Within DFT-HSE06, CH2 on N's site in free-standing monolayer h-BN (remark: the same atoms are lower as another defect; not checked against measurements) is found to have a formation energy when neutral (from graphite, H2 gas and N2 gas) of 4.94 eV.
Within DFT-HSE06, Ta on W's site in free-standing monolayer WSe2 (2H) under 4% biaxial tension (remark: not checked against measurements) is found to have a formation energy for q = 0, chemical potentials from bcc Ta and bcc W of -1.07 eV.
free-standing 2H-phase WS2 monolayer with one S atom replaced by NH3 was studied in r2SCAN+rVV10 (remark: the same atoms are lower as another defect; not checked against measurements), where its formation energy when neutral (from N2 gas, H2 gas and α-S) equals 2.05 eV.
Within r2SCAN+rVV10, copper interstitial embedded in the layer of an unsupported 1T-PtSe2 monolayer (remark: the same atoms are lower as another defect; not checked against measurements) is found to have a zero-charge defect formation energy, bulk fcc copper reservoir of 2.24 eV.